Computed values

Within DFT-r2SCAN, MnB2 [Pmmn, no. 59] is found to have a C44 of 278 GPa, a C55 of 201 GPa and a C66 of 184 GPa.